Simulation summary

(32-53) twin boundary in hcp Ru | PBEsol (remark: not checked against measurements) | work of separation per unit area 5.32 J/m²
cubic copper (Cu) (Fm-3m), cleavage along a (111) plane doped with Cr at Cu sites, Cr coverage 4.52 atoms nm⁻² or 1 per 4 primitive 1×1 cells, no net cell charge, cleavage through a 2.06 Å interlayer gap | PBEsol on rescaled r²SCAN geometries (remark: the same calculation in r2SCAN missed its lab check) | relaxed ΔW_sep per Cr atom (bulk-to-surface E_seg, negative if embrittling) 0.09 eV | relative change in relaxed work of separation with respect to the pure crystal 1.9 %
a-In–Ga–Zn–O with cation ratio In:Ga:Zn = 5:1:6, Zn atom (bonded to 4 O at 1.89 to 1.99 Å) (the lower in coupling of 2 such), quenched structure 3, no defects | r2SCAN (remark: such values missed their lab check; a learned potential made the glass) | ⁶⁷Zn quadrupole coupling constant (C_Q) -18.3 MHz | asymmetry ηQ of the quadrupole coupling tensor 0.78
gaseous CoCl, name: cobalt monochloride | ωB97M-V//ωB97X-D3(BJ) (remark: not a one-electron transition, so may not be a spectrum's first strong band) | positive-ion energy change on relaxing from the neutral's geometry -0.03 eV
Y-substituted polar orthorhombic ZrO2 with Y on 6.25% of cation sites and 1.56% of the O sites vacant to compensate it, ε_biax = 0%, (111) film, one Zr30Y2O63 SQS, monodomain, axes: 1 long, 3 along P (P = 0 in fluorite) | r²SCAN+rVV10 (remark: not checked against measurements) | piezoelectric modulus e33 -1.44 C m⁻² | piezoelectric modulus e31 -1.23 C m⁻² | piezoelectric modulus e32 -1.75 C m⁻² | piezoelectric modulus e15 -0.17 C m⁻² | piezoelectric modulus e24 0.72 C m⁻²
densified a-SiO2, reaction Si-O + HF → Si-F + H-O of one molecule with one Si-O bond, in the reactant complex for cleavage of one typical Si–O bond (length 1.63 Å, Si–O–Si angle 148°, Si center bound to 4 O, departing O to 2 Si) | r²SCAN+rVV10 (remark: the glass is a bond-switching model) | Bader charge on Si at the site of attack 3.26 e | QTAIM charge of the leaving O atom -1.62 e | Bader charge on the F atom of the molecule -0.80 e | Bader charge of the transferred hydrogen 0.74 e
amorphous In-Ga-O with In:Ga = 1:2, O atom (neighbours Ga at 1.85 Å (which has 5 O), Ga at 1.93 Å (4 O), In at 2.09 Å (6 O); 3.81 Å from the defect) at interstitial H (charge -1; as H on metal; nearest metals In at 1.8 Å, Ga at 1.9 Å, Ga at 3.2 Å, In at 3.3 Å and Ga at 3.7 Å) | r2SCAN (remark: not checked against measurements; a learned potential made the glass; usually not the lowest form at this charge; without the cell's charged background, about 0.2 eV higher per unit of positive charge; with the core hole its sign may differ) | initial-state ΔBE(O 1s) vs. the O mean in the defect-free film -0.59 eV | initial-state O 1s core-level binding energy shift relative to the same atom in the defect-free structure -0.42 eV
a free-standing (111) film of 5 cation layers cut from monoclinic (P21/c) ZrO2, at -1.5% biaxial strain, bare | r²SCAN+rVV10 (remark: not checked against measurements; the k-mesh can miss a band edge) | IP (average of both sides) 7.21 eV | mean electron affinity of the two faces 2.96 eV | theoretical energy band gap (counting any surface states) 4.25 eV
tetragonal (P42/nmc) Hf0.5Zr0.5O2 with La on 6.25% of the cation sites and Ta on 6.25% of the cation sites, clamped to the polar phase's (001) plane at 0% biaxial strain, in its own lowest orientation, one quasi-random Hf14Zr14La2Ta2O64 cell | r²SCAN+rVV10 (remark: the tetragonal cell is distorted, and is tetragonal only on average) | average Z*_Born(La) 4.27 e | average Z*_Born(Hf) 5.31 e | average Z*_Born(Zr) 5.39 e | average Z*_Born(Ta) 6.22 e | average Z*_Born(O) -2.67 e
Au substituting for Si at the Σ19 (331)[1-10] symmetric tilt grain boundary in diamond-cubic Si, substituting for Si 1.2 Å from the boundary plane, charge 0, one solute atom per 0.97 nm² | r2SCAN (remark: not checked against measurements) | ΔE_seg (bulk Si substitutional reference, negative = exothermic segregation) -0.31 eV
CaTiO3 perovskite (2 Ta_Ti + 1 Ca vacancy per 8 f.u.), most stable configuration found, fully relaxed cell, P1 symmetry | PBEsol (remark: not checked against measurements) | theoretical energy band gap 2.48 eV
gaseous ZrCl3(NEt2), name: trichloro(diethylamido)zirconium | ωB97M-V//ωB97X-D3(BJ) | Zr 4d weight in the excess-electron MO of the relaxed anion 74 % | Cl 3p weight in the excess-electron MO of the relaxed anion 10 % | Zr 5s weight in the excess-electron MO of the relaxed anion 8 % | excess-electron MO fraction outside the free atoms' occupied AO shells (optimized anion) 5 % | rms radius of the added electron's orbital at the anion equilibrium geometry 1.7 Å